First-principles data

r²SCAN run on Li-substituted ZnTe (F-43m, Zn-site dopant fraction 6.25%, dopant concentration 1.1×10²¹ cm⁻³), periodically repeated neutral impurity, at the pure host's r2SCAN+rVV10 lattice constants, SOC not included (remark: not checked against measurements) finished: change in VBM energy due to doping, with the host atom cores as reference = 0.070 eV, retained spectral weight at the valence band maximum (VBM) = 98 %, Li character of the VBM = 0.5 %, CBM energy of the doped crystal relative to the pristine CBM, after alignment at the host cores = 0.164 eV, spectral weight retained by the conduction band edge = 92 %, atom-projected weight of Li at the conduction band edge E_C = 0.3 %
optB88-vdW//rev-vdW-DF2 run on reaction Ni(CH2CHCH2)2(g) + 3 [Al(CH3)2Cl]2(g) → NiAl(s) + 2 Al(CH2CHCH2)(CH3)2(g) + 3 Al(CH3)Cl2(g) + 5 CH3(g) (remark: this method missed its lab check, putting depositions too far uphill) finished: ΔE_el for the reaction = 11.35 eV, ΔG at 200 °C with each gas at 1 bar = 6.20 eV, ΔG at 300 °C with each gas at 1 bar = 5.25 eV, ΔG at 400 °C with each gas at 1 bar = 4.32 eV
transition-state theory with Eckart tunneling on ωB97M-V//ωB97X-D3(BJ) run on gas-phase conversion of BBr2NH2 to BBr(NH2)2 via protonolysis by NH3 with release of HBr (remark: this method missed its lab check on rates) finished: common logarithm of the limiting high-pressure reaction probability per collision at 100 °C = -6.1, common logarithm of the limiting high-pressure reaction probability per collision at 200 °C = -5.7, common logarithm of the limiting high-pressure reaction probability per collision at 300 °C = -5.5, common logarithm of the limiting high-pressure reaction probability per collision at 400 °C = -5.3
r2SCAN+rVV10 run on α-cristobalite SiO2(101) slab bearing 4.9 single silanols (≡Si-OH) per square nanometer of surface, band of the rock of CH3 bonded to Si (the highest in wavenumber of 3 such; 3 modes per cell) at the reacting site before the step O-SiMe3* + Al2Me6 → O-Al2Me5* + SiMe4 (earlier: SiMe3(NMe2) binds at O-H and loses NMe2 as HNMe2), simulation cell of 1.6 nm² (remark: such values missed their lab check in r2SCAN+rVV10) finished: ν̃_harm of the band's lowest-wavenumber component = 855 1/cm, maximum harmonic wavenumber among the band's modes = 874 1/cm, ν̃_harm (E ⊥ surface) = 872 1/cm, ν̃_harm for in-plane polarised light = 858 1/cm
r²SCAN run on defect complex of N_O and H near the interface of amorphous Al2O3 on amorphous In3GaZn2O8, 6.9 Å into the a-In3GaZn2O8 from interface 1 (remark: one site in one model; a metastable level in HSE06; the glass itself may hold the carrier; the same calculation in HSE06 missed its lab check) finished: trap energy E_T − E_V for the +1/0 transition, with respect to the a-In3GaZn2O8 valence band = 0.25 eV
rev-vdW-DF2 run on Ti(N(CH3)2)2Cl2 adsorbed on Al-terminated γ-TiAl(110) precovered with 7.3 CH3 per nm², 1.37 nm² cell (remark: this method missed its lab check on clean surfaces; the surface itself rearranges; the layer rearranges into a lower form than its reference; an adsorbed state may be short-lived; it binds differently on the clean surface) finished: change in adsorbate binding energy from the clean surface (positive = weakened, negative = strengthened) = 1.86 eV
r²SCAN run on monoclinic (P21/c) HfO2 with Al on 9.38% of the cation sites and P on 9.38% of the cation sites, stress-free, one quasi-random Hf26Al3P3O64 cell (remark: not checked against measurements) finished: shortest pseudocubic lattice parameter = 5.056 Å, middle pseudocubic lattice parameter = 5.174 Å, longest edge of the pseudocubic cell = 5.345 Å
HSE run on 4H-carborundum, carbon–silicon divacancy, energetically preferred configuration in each charge state (remark: the spin is unsure; not checked against measurements) finished: Ω_rel at q = 0 = -1.4 Å3, dE_f/dε for biaxial strain in the (001) plane, tension positive, q = 0 = 10 meV/%, minimum ∂E_form/∂ε over orientations, uniaxial tension along [100] with lateral relaxation, charge state 0 = -24 meV/%, maximum ∂E_form/∂ε over orientations, uniaxial tension along [100] with lateral relaxation, charge state 0 = 59 meV/%
r²SCAN run on a-GaZnO (Ga:Zn = 1:2), Zn atom (bonded to 4 O; 3.85 Å from the defect) at an O vacancy holding one H (charge +1; as H on metal; the missing O was bonded to 1 Ga and 2 Zn; nearest metals Ga at 1.8 Å, Zn at 1.9 Å, Zn at 2.6 Å, Zn at 3.4 Å and Ga at 3.4 Å) (remark: not checked against measurements; a learned potential made the glass; without the cell's charged background, about 0.2 eV higher per unit of positive charge; with the core hole its sign may differ) finished: Zn 1s BE shift (initial state only) vs. mean Zn BE of the defect-free film = -0.15 eV, change in the atom's initial-state Zn 1s binding energy on introducing the defect = 0.05 eV
binary-encounter-Bethe (BEB) theory on Hartree-Fock orbitals with an ωB97M-V threshold run on gaseous ZnEt(nPr), name: ethyl(propyl)zinc (remark: this method missed its lab check) finished: σ_max (total electron-impact ionization) = 16.8 Å²
r2SCAN on HSE06 geometries run on germanium, defect pair of Ga at a substitutional site and S at a substitutional site, at the measured lattice, charge 0, spin 1/2, about C3v symmetry, nucleus: Ga with 3 Ge at 2.43 Å and 1 S at 2.52 Å, part of the defect, 4.03 Å from the atom with the most spin (remark: the cell is far too small for this state; sensitive to the k-mesh; the isotropic part lacks core polarization; in a test radical the isotropic part was over 25% off the all-electron value) finished: gallium-69 contact hyperfine constant = 22.0 MHz, ⁶⁹Ga anisotropic hyperfine parameter b (A∥ = a + 2b) = 2.00 MHz
HSE run on Si dangling bond (backed by three O) with added F near the interface of nitrided SiO2 on Si0.75Ge0.25(110) strained to Si, 6.1 Å into the a-SiO2 from interface 1 (remark: one site in one model) finished: total spin magnetic moment (q = 0) = 0.00 μ_B, shortest bond distance from the F atom, to a neighbouring Si, charge state 0 = 1.578 Å, net atomic charge on the F atom from IAO population analysis, charge state 0 = -0.54 e
r²SCAN run on beta-trisilicon tetranitride (P6_3/m), defect pair of C at the N position and a N vacancy defect, N sites with 3 Si ligands, mean bond length 1.73 Å, and 3 Si ligands, mean bond length 1.74 Å, net spin moment 0 μB when the charge is +2 and 1 μB when it is +1, metastable geometry at charge +1 (remark: one charge is never the lowest (negative U)) finished: mass-weighted lattice relaxation ΔQ between the +2 and +1 charge states = 4.06 amu^½ Å, maximum atomic displacement between charge states +2 and +1 = 0.53 Å
HSE06 ΔSCF on r2SCAN geometries run on a-InGaO (In:Ga = 3:1), O atom (of a hydroxyl; neighbours Ga at 2.00 Å (which has 6 O), In at 2.14 Å (6 O); H at 0.979 Å; 0.98 Å from the defect) at interstitial H (charge +1; as a hydroxyl; nearest metals Ga at 2.5 Å, In at 2.5 Å, Ga at 2.7 Å, In at 2.7 Å and Ga at 3.0 Å) (remark: a learned potential made the glass; includes a lasting rearrangement of the glass; without the cell's charged background, about 0.2 eV higher per unit of positive charge) finished: oxygen 1s core-level binding energy minus its mean value in the film without defects = 1.35 eV
r2SCAN+rVV10 run on Rh(111) + 12.1 S/nm² (adsorbed on the bare surface), cell area 0.75 nm² (remark: a rebuilt layer, which a real surface needn't reach; r2SCAN+rVV10's magnetism here may be an artefact) finished: Q_Bader (mean) of added S bound to 3 Rh = -0.25 e, mean S-Rh bond length for added S bonded to 3 Rh = 2.251 Å
r2SCAN on r2SCAN+rVV10 geometries run on substrate-free Hf0.5Zr0.5O2 film with a thickness of 8 cation layers, cut parallel to the (101) plane of the polar Pca21 crystal, c-axis polarization, plane-by-plane Hf/Zr alternation, 1 extra F⁻ on the + surface and as many F in place of O on the − surface per 37 Å² cell (remark: not checked against measurements; the bare film is only metastable) finished: energy change ΔE on adding charges to the faces of the bare film by uptake of HF and loss of H2O (per pair, negative when favoured) = -4.182 eV